Calculated properties

[r2SCAN+rVV10] Si dangling bond with three Si back-bonds in the near-interface region of Si(001) covered by HfSiO4, 0.5 Å into the Si from interface 2, the lower (001) face of Si against HfSiO4, total charge 0, reaction: Si• + H2O → Si-OH + H (remark: one path at one site in one model; the released atom ends up bonded, not free; an end point may not be fully relaxed; more than one step, with one saddle converged; not checked against measurements): energy of the transition state relative to the neutral dangling bond alone and H2O in the gas = 0.42 eV
[r2SCAN+rVV10] unsaturated bond on a Si atom bonded to three O atoms, close to the interface of SiO2 on Si0.75Ge0.25(110) strained to match Si, 4.3 Å into the amorphous SiO2 from interface 2, total charge 0, reaction: Si• + H2O → Si-OH + H (remark: one path at one site in one model; an end point may not be fully relaxed; r2SCAN's zero-point terms may not suit the hybrids; not checked against measurements): energy of the transition state relative to the neutral dangling bond alone and H2O in the gas = -0.20 eV